Simulation summary

Han purple (BaCuSi₂O₆) in I4₁/acd, no. 142
functional: a study of an altermagnet's splitting in HSE06 (with r2SCAN's k-mesh correction)
remark: from a coarse k-mesh
HSE06-calculated average altermagnetic (AM) splitting of opposite-spin bands: 0.008 eV